Computed values

[PET-MAD-S 1.6 (machine-learned potential)] Cd3PAs (space group Cmme): shear modulus (Hill average) = 19.96 GPa, Young's modulus (Hill average) = 53.63 GPa
[r2SCAN+rVV10] GeZrN2 (space group R-3m): shear modulus (Hill average) = 101.9 GPa, Young's modulus (Hill average) = 254.2 GPa, elastic constant C11 = 323.9 GPa, elastic constant C12 = 84.65 GPa, elastic constant C13 = 86.79 GPa, elastic constant C33 = 344.8 GPa
[PET-OMat-S (machine-learned potential)] WCoGe (space group P-62m): shear modulus (Hill average) = 94.13 GPa, Young's modulus (Hill average) = 248.2 GPa, elastic constant C11 = 344.5 GPa, elastic constant C12 = 144.7 GPa, elastic constant C13 = 186.4 GPa, elastic constant C33 = 323.9 GPa
[PET-OMAD-S (machine-learned potential)] Zr2VNb2N5 (space group R3m): shear modulus (Hill average) = 121.7 GPa, Young's modulus (Hill average) = 315.6 GPa, elastic constant C11 = 403.4 GPa, elastic constant C12 = 171.4 GPa, elastic constant C13 = 202.3 GPa, elastic constant C33 = 371.0 GPa
[BLYP] cubic barium titanate (space group Pm-3m): shear modulus (Hill average) = 98.24 GPa, Young's modulus (Hill average) = 241.3 GPa, elastic constant C11 = 251.0 GPa, elastic constant C12 = 96.36 GPa, elastic constant C44 = 115.3 GPa [experiment: Young's modulus 120 GPa (cubic, ceramic, above Tc), C11 214 GPa (cubic), C12 140 GPa (cubic), C44 119 GPa (cubic); BaTiO3 (P4mm): shear modulus 38 GPa (ceramic, 298 K, about 99% dense, ultrasonic)]
[PET-OMAD-S (machine-learned potential)] Mg3VN3 (space group Cmcm): shear modulus (Hill average) = 68.48 GPa, Young's modulus (Hill average) = 171.4 GPa, Poisson's ratio (Hill average) = 0.251, longitudinal speed of sound in a polycrystal = 7.846 km/s, transverse speed of sound in a polycrystal = 4.523 km/s, elastic Debye temperature = 657.6 K
[PET-OMAD-S (machine-learned potential)] Sc4Ga3PN8 (space group Pm): shear modulus (Hill average) = 49.67 GPa, Young's modulus (Hill average) = 134.0 GPa, Poisson's ratio (Hill average) = 0.349, longitudinal speed of sound in a polycrystal = 6.918 km/s, transverse speed of sound in a polycrystal = 3.331 km/s, elastic Debye temperature = 482.5 K
[PET-MAD-S 1.6 (machine-learned potential)] ordered Mg0.5Zn0.5Se (space group R-3m): shear modulus (Hill average) = 31.51 GPa, Young's modulus (Hill average) = 82.39 GPa, elastic constant C11 = 120.8 GPa, elastic constant C12 = 51.89 GPa, elastic constant C13 = 41.67 GPa, elastic constant C33 = 130.0 GPa